First-principles data

rhombohedral Pb2Hg2Zn3Te7 (space group No. 160) by r2SCAN+rVV10 -> CBM effective mass 0.63 m_e
monoclinic Ba2HgO2Br2 (space group No. 12), +1.2% uniaxial deformation along [001] by r2SCAN+D4 -> theoretical minimum vertical band gap 4.308 eV
α-lithium boron nitride, under an applied pressure of 10 GPa by DFT (PBEsol) -> relative volume change -10.88 %
monoclinic LiHgBr3 (space group No. 12) by HSE06+D3(BJ) -> theoretical bandgap 3.02 eV
tetragonal LuY2Cu (space group No. 123) by vdW-DF2 -> density of states N(E) averaged over approximately EF ± 0.2 eV 1.399 states/eV per atom, ⟨vF⟩ 2.593 10⁵ m/s
tetragonal LuScIn (space group No. 129), in the LaScIn lattice by r2SCAN meta-GGA -> product of resistivity and electron mean free path along the c direction 21.58 10⁻¹⁶ Ω m²
monoclinic Ca4Zn2SbAsBi2 (space group No. 8) by GW (G0W0@r2SCAN) -> theoretical bandgap 0.95 eV
tetragonal TaAl2 (space group No. 129) by WC -> density of states N(E) averaged over approximately EF ± 0.2 eV 0.858 states/eV per atom